DFT results

GGA-PBEsol gives a (010)-oriented orthorhombic Mo2C surface (9.1 Å thick film) (remark: doubtful: it includes the strain energy of another functional's geometry) a γ_surf of 3.43 J/m². r²SCAN gives a (11-20)-oriented ordered Ga0.8Al0.2As surface (R3m) (6.1 Å thick film) (remark: doubtful: it includes the strain energy of another functional's geometry) a γ_surf of 0.79 J/m². CHGNet 0.3.0 (machine-learned potential) gives a (001)-oriented AlTaO4 surface (P2/c) (4.9 Å thick film) a γ_surf of 0.92 J/m². PET-OMat-S (machine-learned potential) predicts that a (100)-oriented LiAuO surface (I4/mmm) (13.8 Å thick film) has a γ_surf of 1.63 J/m². SevenNet-0 (machine-learned potential) gives the (001) surface of Ag (Fm-3m) (6.1 Å film) a γ_surf of 0.85 J/m². Experiment gives Ag (Fm-3m) a mean surface energy of 1.14 J/m² (crystal-vapour). GGA-PBEsol predicts that a (001)-oriented rock salt MnO surface (6.5 Å thick film) (remark: not the ground state) has a γ_surf of 0.62 J/m². r²SCAN predicts that a (100)-oriented InGaAlAs3 surface (Imm2) (8.2 Å thick film) (remark: doubtful: it includes the strain energy of another functional's geometry) has a γ_surf of 0.69 J/m². GGA-PBEsol gives a (100)-oriented Pb3Se2Te surface (Immm) (8.9 Å thick film) (remark: doubtful: it includes the strain energy of another functional's geometry) a γ_surf of 0.31 J/m². GGA-PBE gives a (10-11)-oriented Sn4As3 surface (R-3m) (3.5 Å thick film) (remark: doubtful: it includes the strain energy of another functional's geometry) a γ_surf of 0.50 J/m². GGA-PBEsol predicts that the (010) surface of VGeSn (Fdd2) (6.7 Å film) (remark: doubtful) has a γ_surf of 1.23 J/m². GGA-PBEsol gives a (100)-oriented TaMnGe4 surface (C2/m) (12.4 Å thick film) a γ_surf of 1.19 J/m². r²SCAN predicts that a (001)-oriented MnP-type PtGe surface (6.1 Å thick film) has a γ_surf of 1.15 J/m². GGA-PBE predicts that a (11-20)-oriented CdSe surface (P63/mmc) (10.2 Å thick film) has a γ_surf of 0.21 J/m². SCAN predicts that a (100)-oriented B2AlN3 surface (I-4m2) (8.2 Å thick film) (remark: doubtful: it includes the strain energy of another functional's geometry) has a γ_surf of 2.19 J/m². GGA-PBE gives a (010)-oriented Sn2Si3CGe4 surface (Cm) (5.8 Å thick film) a γ_surf of 0.66 J/m². GGA-PBE predicts that a (11-20)-oriented ordered In0.6Al0.4P surface (R3m) (4.1 Å thick film) has a γ_surf of 0.52 J/m². GGA-PBEsol gives the (110) surface of Ti2GaAl (Pmmm) (4.6 Å film) (remark: doubtful: it includes the strain energy of another functional's geometry) a γ_surf of 1.88 J/m². PET-OMat-S (machine-learned potential) gives the (11-20) surface of delta-WN (P-6m2) (8.5 Å film) a γ_surf of 1.73 J/m². PET-OMat-S (machine-learned potential) gives a (110)-oriented BaSrBiCl surface (P4/mmm) (9.9 Å thick film) a γ_surf of 0.20 J/m². MS2 gives a (010)-oriented Tl3AsSe2S surface (Cm) (14.4 Å thick film) (remark: doubtful: it includes the strain energy of another functional's geometry) a γ_surf of 0.24 J/m². PET-OMAD-S (machine-learned potential) gives a (11-20)-oriented AlBN2 surface (R3m) (8.5 Å thick film) a γ_surf of 1.26 J/m². GGA-PBEsol predicts that a (11-20)-oriented ordered Mg0.75Zn0.25O surface (R-3m) (6.0 Å thick film) has a γ_surf of 2.05 J/m². GGA-PBE gives the (11-20) surface of GaBSb2 (R3m) (8.0 Å film) (remark: doubtful: it includes the strain energy of another functional's geometry) a γ_surf of 0.36 J/m². MACE-MPA-0+D3(BJ) (machine-learned potential) predicts that the (11-20) surface of ZnGeN2 (R3m) (9.5 Å film) has a γ_surf of 1.38 J/m². GGA-PBEsol gives a (100)-oriented HfNi2Si2 surface (I4/mmm) (9.3 Å thick film) a γ_surf of 2.51 J/m². MACE-MPA-0 (machine-learned potential) predicts that the (11-20) surface of TlBiS2 (R-3m) (8.3 Å film) has a γ_surf of 0.24 J/m². GGA-PBEsol predicts that a (11-20)-oriented ordered PbS0.5Se0.5 surface (R-3m) (4.2 Å thick film) has a γ_surf of 0.27 J/m². vdW-DF predicts that a (010)-oriented ordered Sc0.6In0.2Al0.2N surface (Imm2) (9.0 Å thick film) (remark: doubtful: it includes the strain energy of another functional's geometry) has a γ_surf of 1.02 J/m². GGA-PBEsol predicts that the (11-20) surface of wurtzite AlP (P63mc) (7.7 Å film) has a γ_surf of 0.90 J/m². GGA-PBEsol gives a (11-20)-oriented RuCoNiAl6 surface (P3m1) (6.0 Å thick film) a γ_surf of 1.64 J/m². EAM (force field) gives the (10-10) surface of CoAg (R-3m) (5.4 Å film) a γ_surf of 1.31 J/m². GGA-PBE gives a (100)-oriented LaTi2TaO8 surface (I-4m2) (10.6 Å thick film) a γ_surf of 0.21 J/m².